In3Al5PAs7 [No. 8], P(i) (q = 0), 48-atom cell, from the pure elements by HSE06 hybrid DFT (remark: doubtful: it includes the strain energy of another functional's geometry) → defect formation enthalpy ΔHf 2.8 eV
ZrMoN2 [No. 62], (010) surface plane, 7.6 Å film by DFT-LDA → electron work function 3.6 eV
SrAg2Te2 [C2/c], (001) surface, 13.5 Å film by HSE06 hybrid DFT → electron affinity 3.3 eV
Nb3W2Mo4 [No. 164], (10-10) surface plane, 7.8 Å film by GGA-PBEsol → density of electronic states g(E) within roughly 0.2 eV on either side of the Fermi level 0.916 states/eV per atom
Fe2Ir9Rh [No. 123], Ir(Fe) (q = 0), 48-atom cell by r2SCAN meta-GGA → mean radial displacement of the defect's first coordination shell (positive outward) 0.010 angstrom, greatest distance moved by any host atom 0.027 angstrom
In4Se3S [P3m1] by r2SCAN+D3(BJ) → ΔHf -0.7 eV per atom
ScMnSi [No. 129], (001) surface plane, 13.3 Å film by mBEEF (remark: doubtful: it includes the strain energy of another functional's geometry) → γ_surf 1.0 J/m²
CaRh2 [No. 227] by GGA-PBEsol → density of electronic states g(E) within roughly 0.4 eV on either side of the Fermi level 1.111 states/eV per atom
SrLa4Mg [No. 123] by SevenNet-l3i5 (machine-learned potential) → V/N 37 Å^3/atom
YScTe3 [No. 11], (010) surface plane, 8.4 Å film by GGA-PBEsol → γ_surf 0.5 J/m²
ZrAg5 [No. 123] by DFT-LDA (remark: doubtful: it includes the strain energy of another functional's geometry) → ΔHf 0.0 eV per atom
Nb8Mn [I4/mmm], (100) surface, 4.8 Å film by r2SCAN+rVV10 → theoretical band gap Eg 0.0 eV
RbH2SeI [Pmma], K incorporated on the Rb sublattice, 1 out of 8 by r2SCAN meta-GGA → ΔE_sub 0.1 eV
La3ScO6 [No. 38], (010) surface plane, 4.7 Å film by r2SCAN+D3(BJ) (remark: doubtful: the cell's symmetry or starting geometry may have kept it from a lower structure) → theoretical smallest valence-to-conduction band gap at the same k-point 1.519 eV
Rb2SrSn2Se4 [No. 12], I(Se) (7-fold site), 1 in 12 by GGA-PBEsol → M_tot per cell 1 μ_B, largest single-site spin moment (m_max) 0.214 μ_B
La2W2O9 [P-1], Se substituting for W (5-fold site), 1 in 4 by GGA-PBEsol (remark: doubtful: it relaxed to a cell whose proportions differ from the given one's by over 8%) → theoretical largest spacing between adjacent energy levels near the Fermi level 3.107 eV, theoretical E_gap (HOMO-LUMO) 3.107 eV
MnNiF6 [No. 148], (11-20) surface plane, 4.9 Å film by GGA-PBEsol → largest single-site spin moment (m_max) 2.857 μ_B
CaPS3, S(P) (q = 0) in a sheet, 40-atom cell by HSE06 hybrid DFT (remark: doubtful) → electron affinity 4.4 eV
CaScCuSe3 [No. 11] by r2SCAN+D3(BJ) → theoretical band gap Eg 0.6 eV
Mg2YAs2 [No. 164], (10-11) surface plane, 13.1 Å film by HSE06 hybrid DFT → electron work function 2.3 eV
In2Ga2S3Se [No. 160], V(Se) (q = 0), 32-atom cell, from the pure elements by rVV10 → defect formation enthalpy ΔHf 2.7 eV
SrMgAl4 [No. 164], Ag(Mg), 1 in 9 by r2SCAN+rVV10 (remark: doubtful) → density of electronic states g(E) within roughly 0.4 eV on either side of the Fermi level 0.456 states/eV per atom
AgCl [No. 136], Cd(Ag), 1 in 16 by GGA-PBEsol → theoretical largest spacing between adjacent energy levels near the Fermi level 0.960 eV, theoretical E_gap (HOMO-LUMO) 0.000 eV [measured: undoped AgCl (Fm-3m): band gap 3.2 eV (indirect)]
B2 PdIn by GGA-PBEsol → density of electronic states g(E) within roughly 0.4 eV on either side of the Fermi level 0.340 states/eV per atom